Simulation summary

formula  space group  method  specific heat at constant volume at 298 K [J/g·K]
monoclinic LiAsO₃  C2/c  DFT-r2SCAN  0.686
PdSO3  P21/m  r²SCAN+rVV10  0.457
tetragonal K₂MnV₂O₇  P-42₁m  r²SCAN+U  0.664
monoclinic Mg₂HfO₄  C2/m  DFT-r2SCAN  0.445